crystal, symmetry, system, functional, magnetic moment [μB per atom]
rhombohedral intermetallic NiPt, R-3m, "(10-10) surface plane, d_slab = 4.6 Å", DFT-PBEsol, 0.57